Calculations on a Ga atom (bonded to 4 O at 1.82 to 1.90 Å) in amorphous In-Ga-Zn oxide (In:Ga:Zn = 1:3:6) (defect-free, quenched sample 7) with r²SCAN (remark: such values missed their lab check; a learned potential made the glass) yield a ⁷¹Ga quadrupole coupling constant (C_Q) of 18.3 MHz and an EFG asymmetry parameter η of 0.36.
With r²SCAN, we obtain for an O atom (bonded to 1 Ga and 3 Zn; 3.61 Å from the defect) at an O vacancy holding one H (charge +1; as H on metal; the missing O was bonded to 1 Ga and 3 Zn; nearest metals Zn at 2.0 Å, Zn at 2.0 Å, Ga at 2.1 Å, Zn at 2.1 Å and Ga at 3.2 Å) in amorphous Ga-Zn oxide (Ga:Zn = 1:1) (remark: not checked against measurements; a learned potential made the glass; without the cell's charged background, about 0.2 eV higher per unit of positive charge; with the core hole its sign may differ) an O 1s binding energy shift without final-state effects, relative to the O average in the defect-free film of -0.05 eV and an initial-state O 1s core-level shift (CLS) from the same atom's binding energy in the pristine structure of -0.20 eV.